At the LDA level, an atomically thin sheet of Ge2P2Te (P-3m1) (thickness of 2 layers) shows a near-Fermi-level density of states (DOS, window half-width ≈ 0.2 eV) of 0.384 states/eV per atom.
According to optB88-vdW, a sheet of PtS2 (P-3m1) (4 layers) has an electron band mass of 0.36 m_e.